Computed values

We ran VASP (PBEsol) on 3C-SiC grown at T = 1425 °C with anion share 0.8 and doped with B to a concentration of 10^17 cm^-3 and found that its log₁₀ of the valence-band hole concentration in cm⁻³ is 16.90, its common logarithm of the compensating charge per cubic centimetre is 14.01, its log10 dopant solubility [cm^-3] is 18.16 and its supersaturation (μ − μ$_{sat}$) is -0.396 eV.